Simulation summary

r2SCAN meta-GGA run on URuH5 (Immm, no. 71) finished: unscreened plasma energy of free electrons = 3.00 eV, least unscreened plasma energy over polarisations = 0.33 eV, lowest plasmon = 16.06 eV, sunlight absorbed by an opaque piece = 63 %, daylight through a 10 nm film = 63 %, width of hyperbolic range = 1.12 eV
r2SCAN meta-GGA run on MnNi3 (C2/m, no. 12) finished: unscreened plasma energy of free electrons = 5.95 eV, least unscreened plasma energy over polarisations = 5.43 eV, lowest plasmon = 11.31 eV, plasmonic quality −ε1/ε2 at 633 nm = 0.27, sunlight absorbed by an opaque piece = 35 %, daylight through a 10 nm film = 23 %
r2SCAN meta-GGA run on YIrB (P-6m2, no. 187) finished: unscreened plasma energy of free electrons = 5.60 eV, least unscreened plasma energy over polarisations = 4.06 eV, lowest plasmon = 9.78 eV, sunlight absorbed by an opaque piece = 45 %, daylight through a 10 nm film = 36 %, width of hyperbolic range = 0.00 eV
r2SCAN meta-GGA run on Sc4Sb2PSe (P2/m, no. 10) finished: unscreened plasma energy of free electrons = 3.53 eV, least unscreened plasma energy over polarisations = 3.34 eV, lowest plasmon = 16.71 eV, sunlight absorbed by an opaque piece = 59 %, daylight through a 10 nm film = 37 %, width of hyperbolic range = 0.00 eV
r2SCAN meta-GGA run on 5H-CaAlSi finished: unscreened plasma energy of free electrons = 3.29 eV, least unscreened plasma energy over polarisations = 2.06 eV, lowest plasmon = 13.85 eV, sunlight absorbed by an opaque piece = 55 %, daylight through a 10 nm film = 40 %, width of hyperbolic range = 0.00 eV
r2SCAN meta-GGA run on MgPt2 (Pnma, no. 62) finished: unscreened plasma energy of free electrons = 3.71 eV, least unscreened plasma energy over polarisations = 3.55 eV, plasmonic quality −ε1/ε2 at 633 nm = 0.47, sunlight absorbed by an opaque piece = 35 %, daylight through a 10 nm film = 20 %, width of hyperbolic range = 0.00 eV
r2SCAN meta-GGA run on Sc2Pt2Al3Si (Cm) finished: unscreened plasma energy of free electrons = 3.51 eV, least unscreened plasma energy over polarisations = 2.37 eV, lowest plasmon = 16.95 eV, sunlight absorbed by an opaque piece = 46 %, daylight through a 10 nm film = 24 %, width of hyperbolic range = 0.00 eV
r2SCAN meta-GGA run on V2NiAu (P4/mmm, no. 123) finished: unscreened plasma energy of free electrons = 3.67 eV, least unscreened plasma energy over polarisations = 3.48 eV, lowest plasmon = 12.78 eV, sunlight absorbed by an opaque piece = 39 %, daylight through a 10 nm film = 16 %, width of hyperbolic range = 0.00 eV
r2SCAN+rVV10 run on InSn3Te4 (P4/mmm) finished: unscreened plasma energy of free electrons = 2.65 eV, least unscreened plasma energy over polarisations = 1.95 eV, lowest plasmon = 14.54 eV, interband onset = 0.39 eV, plasmonic quality −ε1/ε2 at 633 nm = 0.22, sunlight absorbed by an opaque piece = 34 %
r2SCAN meta-GGA run on Hf2Au3 (I4/mmm, no. 139) finished: unscreened plasma energy of free electrons = 3.35 eV, least unscreened plasma energy over polarisations = 2.14 eV, lowest plasmon = 11.68 eV, sunlight absorbed by an opaque piece = 49 %, daylight through a 10 nm film = 29 %, width of hyperbolic range = 0.00 eV
r2SCAN+rVV10 run on CaLa2YSb4 (P2/m, no. 10) finished: unscreened plasma energy of free electrons = 2.56 eV, least unscreened plasma energy over polarisations = 2.41 eV, lowest plasmon = 13.92 eV, sunlight absorbed by an opaque piece = 63 %, daylight through a 10 nm film = 51 %, width of hyperbolic range = 0.00 eV
r2SCAN meta-GGA run on Ta5Al4 (P6_3/mcm, no. 193) finished: unscreened plasma energy of free electrons = 2.75 eV, least unscreened plasma energy over polarisations = 2.55 eV, lowest plasmon = 19.40 eV, sunlight absorbed by an opaque piece = 44 %, daylight through a 10 nm film = 23 %, width of hyperbolic range = 0.00 eV
r2SCAN meta-GGA run on ScZnInGa (Pmmm, no. 47) finished: unscreened plasma energy of free electrons = 5.66 eV, least unscreened plasma energy over polarisations = 5.41 eV, lowest plasmon = 13.32 eV, plasmonic quality −ε1/ε2 at 633 nm = 0.28, sunlight absorbed by an opaque piece = 35 %, daylight through a 10 nm film = 13 %
r2SCAN meta-GGA run on La3MgNi3 (Cmcm) finished: unscreened plasma energy of free electrons = 2.79 eV, least unscreened plasma energy over polarisations = 2.53 eV, lowest plasmon = 11.56 eV, plasmonic quality −ε1/ε2 at 633 nm = 0.01, sunlight absorbed by an opaque piece = 39 %, daylight through a 10 nm film = 20 %
r2SCAN meta-GGA run on HoCo2Si2 (I4/mmm) finished: unscreened plasma energy of free electrons = 4.10 eV, least unscreened plasma energy over polarisations = 3.48 eV, lowest plasmon = 17.62 eV, plasmonic quality −ε1/ε2 at 633 nm = 0.20, sunlight absorbed by an opaque piece = 45 %, daylight through a 10 nm film = 39 %
r2SCAN meta-GGA run on ZrTi2Ga4 (I4/mmm) finished: unscreened plasma energy of free electrons = 3.92 eV, least unscreened plasma energy over polarisations = 3.25 eV, lowest plasmon = 16.19 eV, sunlight absorbed by an opaque piece = 48 %, daylight through a 10 nm film = 25 %, width of hyperbolic range = 0.00 eV
r2SCAN meta-GGA run on Y3Mg3CuAuAl (P-6) finished: unscreened plasma energy of free electrons = 3.46 eV, least unscreened plasma energy over polarisations = 2.14 eV, lowest plasmon = 12.22 eV, plasmonic quality −ε1/ε2 at 633 nm = 0.49, sunlight absorbed by an opaque piece = 36 %, daylight through a 10 nm film = 28 %
r2SCAN meta-GGA run on rhombohedral nickel subsulfide finished: unscreened plasma energy of free electrons = 3.18 eV, lowest plasmon = 22.29 eV, plasmonic quality −ε1/ε2 at 633 nm = 0.58, sunlight absorbed by an opaque piece = 38 %, daylight through a 10 nm film = 30 %, width of hyperbolic range = 0.00 eV
r2SCAN meta-GGA run on Ta4Co3 (P6/mmm) finished: unscreened plasma energy of free electrons = 3.49 eV, least unscreened plasma energy over polarisations = 3.06 eV, lowest plasmon = 21.66 eV, plasmonic quality −ε1/ε2 at 633 nm = 0.02, sunlight absorbed by an opaque piece = 35 %, daylight through a 10 nm film = 14 %
r2SCAN meta-GGA run on ScMgRh2 (Fm-3m) finished: unscreened plasma energy of free electrons = 5.97 eV, lowest plasmon = 9.91 eV, plasmonic quality −ε1/ε2 at 633 nm = 0.33, sunlight absorbed by an opaque piece = 39 %, daylight through a 10 nm film = 32 %, mean interband ε2 from 800 to 2500 nm = 30
r2SCAN meta-GGA run on Ba2InGa3Ge4 (P-4m2, no. 115) finished: unscreened plasma energy of free electrons = 5.42 eV, least unscreened plasma energy over polarisations = 1.33 eV, lowest plasmon = 11.99 eV, sunlight absorbed by an opaque piece = 39 %, daylight through a 10 nm film = 18 %, width of hyperbolic range = 0.88 eV
r2SCAN meta-GGA run on Zr2CuB2 (Cmmm) finished: unscreened plasma energy of free electrons = 4.31 eV, least unscreened plasma energy over polarisations = 4.03 eV, lowest plasmon = 18.53 eV, sunlight absorbed by an opaque piece = 50 %, daylight through a 10 nm film = 36 %, width of hyperbolic range = 0.00 eV
r2SCAN meta-GGA run on V2NiRh3 (Cmmm) finished: unscreened plasma energy of free electrons = 4.13 eV, least unscreened plasma energy over polarisations = 3.67 eV, lowest plasmon = 9.86 eV, plasmonic quality −ε1/ε2 at 633 nm = 0.17, sunlight absorbed by an opaque piece = 31 %, daylight through a 10 nm film = 8 %
r2SCAN meta-GGA run on HgPtO2 (R-3m, no. 166) finished: unscreened plasma energy of free electrons = 1.81 eV, least unscreened plasma energy over polarisations = 1.17 eV, lowest plasmon = 8.61 eV, plasmonic quality −ε1/ε2 at 633 nm = 0.12, sunlight absorbed by an opaque piece = 58 %, daylight through a 10 nm film = 56 %